First-principles data

Crystal; Symmetry; Method; Shear modulus [GPa]; Young's modulus [GPa]
ReSc2Si2; C2/m; r2SCAN meta-GGA; 71; 180
HgAg2SiSe3S; Cm; r2SCAN+rVV10; 11; 31
TaAlO4; Pbcn; r2SCAN+rVV10; 144; 366
Ga4Nd3LaO12; Pm; r2SCAN meta-GGA; 90; 232